First-principles data

Task: estimate the r2SCAN result for MnPd12In3 (P4/mmm).
Answer: net magnetic moment 0.00 μB/atom

Task: estimate the r2SCAN result for Mg2Pd2Sn (P4/mbm).
Answer: bulk modulus 91 GPa